At the HSE06 level, SnCu5 (No. 12) shows a heat of formation of -0.01 eV atom⁻¹.

At the r²SCAN level, HgCd2Mg3Te6 (No. 156) shows a heat of formation of -0.75 eV atom⁻¹.

At the mBEEF level, As2Te5 (No. 12) (remark: doubtful: it includes the strain energy of another functional's geometry) shows a heat of formation of 0.04 eV atom⁻¹.

At the PBEsol level, AuAg2Mg3Ca6 (No. 65) shows a heat of formation of -0.27 eV atom⁻¹.

At the HSE06 level, Ti3NbGe2 (No. 107) shows a heat of formation of -0.61 eV atom⁻¹.

At the vdW-DF2 level, MgCsRbBr2Cl2 (No. 107) shows a heat of formation of -2.27 eV atom⁻¹.

At the RPA@r²SCAN level, GaInAg2O4 (No. 164) shows a heat of formation of -1.29 eV atom⁻¹.

According to MACE-MPA-0+D3(BJ) (machine-learned potential), LiMgBO3 (P-1) has a heat of formation of -2.71 eV atom⁻¹.

According to r²SCAN, GaAlPN (Pmm2) has a heat of formation of -0.60 eV atom⁻¹.

At the mBEEF level, Rh2CuGa (Fm-3m) shows a heat of formation of -0.43 eV atom⁻¹.

At the MACE-MPA-0 (machine-learned potential) level, wurtzite-derived Mg2PN3 shows a heat of formation of -1.00 eV atom⁻¹.

According to r²SCAN, La2Zn4AlGa3 (C222) has a heat of formation of -0.54 eV atom⁻¹.